First-principles data

HSE06 run on Sc4GaN5(010) surface in Immm, 8.9-Å-thick slab finished: calculated smallest direct gap = 1.653 eV